DFT results

- GaAlO3 (space group C2/m), random solid solution: r²SCAN energy of formation -2.7 eV/atom
- orthorhombic CrSbSe3 (space group Pnma): r²SCAN+rVV10 energy of formation -0.6 eV/atom
- C14H20Br3IN2 (space group C2/c): r²SCAN+rVV10 energy of formation -0.2 eV/atom
- monoclinic AlPS4 (space group C2/m): r²SCAN+rVV10 energy of formation -0.7 eV/atom